Calculated properties

HSE06 gives a S-on-F substitution (S_F) in Hg₂(AsO₄)F (C2/c) a (+/2+) thermodynamic transition level above the valence band edge of 0.30 eV, a (+/2+) thermodynamic transition level below the conduction band edge of 1.91 eV, a (-/+) thermodynamic transition level above the valence band edge of 1.31 eV and a (-/+) thermodynamic transition level below the conduction band edge of 0.90 eV.

HSE06 predicts that a Ca–Si defect pair (Ca_Hf–Si_Hf) in monoclinic hafnia (P2₁/c) (remark: some electrons of Ca_Hf–Si_Hf(-3) may be the host's own) has a (3-/2-) thermodynamic transition level above the valence band edge of 5.22 eV and a (3-/2-) thermodynamic transition level below the conduction band edge of 0.47 eV.